formula & case & theory & remark & result \\
\hline
reaction of Si(OH)F₂-OH with the HF₂⁻ ion in water that breaks the Si-O bond & associative pathway, 3 additional explicit waters, etchant concentration 1 mol/L & ωB97M-V/C-PCM//B3LYP-D4 & this method missed its lab check & G(reactant complex) − G(separated reactants) at 25 °C 0.1 kJ/mol; ΔG‡(TS1) vs. separated reactants (Si–F formation, 25 °C) 16.0 kJ/mol; G(first intermediate, adduct) − G(separated reactants) at 25 °C -8.7 kJ/mol; Gibbs free energy ΔG at 25 °C of the second transition state, in which the Si–O bond forms and hydrogen is transferred, referenced to infinitely separated reactants 23.2 kJ/mol; ΔG(separated reactants → adduct Int2) at 25 °C 12.0 kJ/mol; ΔG‡ for Si-O cleavage with H transfer via TS3 measured from the separated reactants at 25 °C 25.0 kJ/mol \\
Si–Ge bond cleavage in Si(GeH₃)₂F-GeH₃ (a cluster model of SiGe) by OH⁻ in aqueous solution & associative pathway, 3 additional explicit waters, etchant concentration 1 mol/L & r2SCAN-D4/SMD//B3LYP-D4 & this method missed its lab check & G(reactant complex) − G(separated reactants) at 25 °C 29.8 kJ/mol; first transition-state Gibbs energy referenced to infinitely separated reactants (silicon–oxygen bond formation and 2 hydrogen transfers, 25 °C) 29.6 kJ/mol; G(first intermediate, adduct) − G(separated reactants) at 25 °C -19.8 kJ/mol; free energy of intermediate 2, with the bond cleaved and a new group on the centre, relative to the isolated reactants at 25 °C -15.5 kJ/mol; free energy of the H-transfer transition state TS3 relative to the isolated reactants at 25 °C -19.4 kJ/mol; relative Gibbs energy of the post-reaction complex (25 °C, separated reactants as zero) -90.7 kJ/mol \\